InGaZnO4 (R3m) containing 1.4×10²¹ cm⁻³ of Re_In defects (11.1% of In sites), crystal with Ga and Zn in separate layers, periodic array of neutral dopants, at the undoped r2SCAN lattice, no spin-orbit coupling / LAK on r²SCAN geometries (remark: not checked against measurements) / share of the conduction band edge on Re 1.9 % / spin splitting of the conduction band edge (minority minus majority) 0.017 eV